According to HSE06, V5Se4 in I4/m has a calculated Eg of 0.00 eV. According to rev-vdW-DF2, PbCd3Se2S2 in P1, #1 (ordered P1 structure with 50% unlike-atom pairs) has a calculated Eg of 1.17 eV. At the HSE03 level, Co3Ni2 in P4/mmm, #123 shows a calculated Eg of 0.00 eV. According to r²SCAN+D3(BJ), InGa2TeSe2 in P3m1, #156 (at 0.5 GPa) has a calculated Eg of 0.53 eV. At the TASK level, C19Cr2Fe3O19Sb2 in P-1, #2 (uniaxial strain ε = -3% along [010]) shows a calculated Eg of 1.93 eV. At the r²SCAN level, Cs2TlAlCl6 in P4/mmm, #123 shows a calculated Eg of 0.00 eV. At the N12-SX level, Pb2CdSnSe2S2 in Pm, #6 shows a calculated Eg of 0.00 eV. According to vdW-DF-cx, CsK2RhO2 in I4/mmm, #139 (biaxially strained by +1% in the (001) plane) has a calculated Eg of 0.83 eV. According to vdW-DF2, Sr4CrFeO6 in C2/m, #12 (uniaxial strain ε = +0.8% along [001]) (remark: doubtful: the gap is so narrow that the bands may be crossed or inverted) has a calculated Eg of 0.03 eV. According to LDA, C14H24N2NiO15P4 in C2/c (+1% biaxial strain in the (001) plane) has a calculated Eg of 1.74 eV. According to HSE06, a 2D sheet of GeInGaTe4 has a calculated Eg of 0.00 eV. At the optB88-vdW level, MgCd2Zn4Te7 in R3m, #160 (+1.5% biaxial strain in (0001), no Poisson relaxation) shows a calculated Eg of 0.81 eV.